DFT results

HSE06@PBE gives a (100) slab of Cd1 Pb1 Se2 (Pmn2<sub>1</sub>) (4.0 Å film) an electron affinity (EA) of 3.92 eV.
revPBE gives C15 MgZn2 (Fd-3m) a density of electronic states g(E) within roughly 0.4 eV on either side of the Fermi level of 0.307 states/eV per atom.
DFT-LDA predicts that an ultrathin sheet of ordered Al<sub>0.5</sub>In<sub>0.25</sub>Ga<sub>0.25</sub>Te<sub>0.25</sub>Se<sub>0.75</sub> (Cm) (4 layers) (remark: doubtful) has an electron affinity (EA) of 4.87 eV.
DFT (PBEsol) predicts that the (010) surface of Cd5HgSe3Te3 (Cm) (13.4 Å film) has a computed smallest valence-to-conduction band gap at the same k-point of 0.829 eV.
DFT (PBE) gives Al1 Ga2 Sb3 (P3m1) an a-axis lattice constant of 4.400 Å, a lattice constant c of 10.77 Å, a calculated density of 4.891 g/cm³, a mean nearest-neighbor separation of 2.691 Å and a minimum atomic pair distance r<sub>min</sub> of 2.687 Å.
MACE-MPA-0 (machine-learned potential) gives a (010) slab of titanium monosilicide (Cmmm) (6.3 Å film) a specific surface energy of 1.18 J m⁻².
PET-OMat-S (machine-learned potential) predicts that a (010) slab of ordered Sc<sub>0.5</sub>In<sub>0.25</sub>Al<sub>0.25</sub>N (C2/m) (4.8 Å film) has a specific surface energy of 2.16 J m⁻².
revPBE gives a neutral missing N atom in B1 zirconium(III) nitride (32-atom cell) a density of electronic states g(E) within roughly 0.4 eV on either side of the Fermi level of 0.346 states/eV per atom.